First-principles data

With r²SCAN+rVV10, we obtain for Ge₂S₃ (R3̄, No. 148) (-2% uniaxial strain along [0001]) a lowest optical phonon at the zone centre (negative if imaginary) of 90.60 cm⁻¹.
With r2SCAN meta-GGA, we obtain for MgAg2Cu (I4/mmm) (+2.4% biaxial strain in the (110) plane) a lowest optical phonon at the zone centre (negative if imaginary) of 81.29 cm⁻¹.
With rVV10, we obtain for CdGeSe2 (P4/mmm) a lowest optical phonon at the zone centre (negative if imaginary) of -99.76 cm⁻¹.
With HSE06 hybrid DFT, we obtain for HfTaN (Cmmm, No. 65) a lowest optical phonon at the zone centre (negative if imaginary) of -28.39 cm⁻¹.
With r2SCAN meta-GGA, we obtain for Ga₆P₂As₃Sb (P4̄m2, No. 115) (+3% biaxial strain in the (001) plane, other dimensions held) a lowest optical phonon at the zone centre (negative if imaginary) of 52.15 cm⁻¹.
Calculations on Tl₃OCl (C2/m, No. 12) with r²SCAN+rVV10 yield a lowest optical phonon at the zone centre (negative if imaginary) of 22.71 cm⁻¹.
Calculations on Cu₂ZnSiSe₂Te₂ (Fmm2, No. 42) (+1% uniaxial strain along [001]) with r2SCAN meta-GGA yield a lowest optical phonon at the zone centre (negative if imaginary) of 57.86 cm⁻¹.
With PET-OMat-S (machine-learned potential), we obtain for Ba₂Cu₂CoO₂S₂ (I4/mmm, No. 139) (at 9 GPa) (remark: doubtful: it relaxed to a cell whose proportions differ from the given one's by over 8%) a lowest optical phonon at the zone centre (negative if imaginary) of 65.70 cm⁻¹.